Simulation summary

crystal, system, method, remark, screening component of the substrate-referenced zinc 2p3/2 binding-energy shift [eV]
hydroxylated w-ZnO(0001) with a bridging OH coverage of 5.6 nm⁻², "surface Zn atom (bonded to 3 O, and to N of the adsorbate; 1.2 Å below the adsorbate-free surface's top heavy atom; one of 2 alike) beside the adsorbed product of the step O-H* + Hf(NMe2)4 → O-Hf(NMe2)3* + HNMe2, coverage 0.92 per nm²", r²SCAN ΔSCF on r²SCAN+rVV10 geometries, "its lab check passed, but had no case like this; the slab has an unscreened polarization field; the product may have lower forms", -0.09